| formula | symmetry | system | theory | isotropic ¹⁷O hyperfine coupling a [MHz] | axial ¹⁷O hyperfine coupling b (A∥ = a + 2b) [MHz] | quadrupole coupling eQVzz/h of ¹⁷O [MHz] | net spin on the atom (in its Voronoi cell) [electrons] |
|---|---|---|---|---|---|---|---|
| monoclinic HfO₂ | P2₁/c | Hf-site Sn complexed with Hf-site Ti, charge +1, spin 1/2, about C1 symmetry, nucleus: O with 1 Ti at 2.06 Å, 1 Hf at 2.23 Å and 1 Sn at 2.27 Å, with the most spin | PBEsol on HSE06 geometries | -19.2 | -73.4 | -6.56 | 0.508 |